Ir(111) (clean), band of the symmetric Mo-O stretch of O bonded to Ir and Mo (one mode per cell) at the reacting site after the step MoO2Cl2 → MoO2Cl* + Cl*, A_cell = 1.0 nm² | DFT (PBEsol) (remark: not checked against measurements; the product may have lower forms) | infrared intensity I_⊥ (per cell, field perpendicular to the surface plane) 0.7 km/mol
SiCl4 adsorbed on the Br-precovered (6.4 nm⁻²), Si-terminated (112) surface of tetragonal WSi2, lateral cell area: 1.24 nm² | rev-vdW-DF2 (remark: the surface itself rearranges; the layer rearranges into a lower form than its reference; the layer has a lower arrangement that the search missed) | longest chlorine-silicon bond length in the adsorbate 2.04 Å
zinc-blende CdTe, P-on-Te substitution adjacent to an As-on-Te substitution, charge +1, Cs symmetry, atom: the defect's P, with 1 As and 3 Cd as neighbours | r2SCAN meta-GGA | largest principal self-force constant with all other atoms frozen 11.6 eV/Å² | middle eigenvalue of the on-site force-constant matrix with all other atoms held fixed 8.23 eV/Å² | lowest eigenvalue of the single-atom Hessian (all other atoms frozen) 5.72 eV/Å²
SH- and H-passivated Ge(100)-2×1 (one of each per dimer, SH lining one side of the row and H the other), Cl atom (in ClMoO2; bonded to Mo) of the adsorbed product of the step S-H* + MoO2Cl2 → S-MoO2Cl* + HCl, θ = 0.78 nm⁻² | r²SCAN on r²SCAN+rVV10 geometries (remark: the product may have lower forms) | ground-state q_Bader(Cl) -0.54 e